Computed values

CoNb2S6 (P-1); r²SCAN+rVV10; avg. Bader charge (Co) 0.63 e; avg. Bader charge (Nb) 1.93 e; avg. Bader charge (S) -0.75 e
Sr4Sn3VO12 (Fmmm); r²SCAN+U; avg. Bader charge (Sr) 1.64 e; avg. Bader charge (Sn) 2.63 e; avg. Bader charge (V) 2.25 e; avg. Bader charge (O) -1.39 e